DFT results

With r2SCAN, we obtain for WC-type MoN (P-6m2) a mass per unit volume of 9.06 g/cm³, a cohesive energy (E_coh) of 5.62 eV per atom and a DOS at E_F of 0.528 per eV per atom. When MoN (hexagonal) is measured, the density is 9.2 g/cm³ (298 K).
With r2SCAN, we obtain for TaRu16Si15 (Fm-3m) a net magnetic moment μ of 0.0 μB per atom.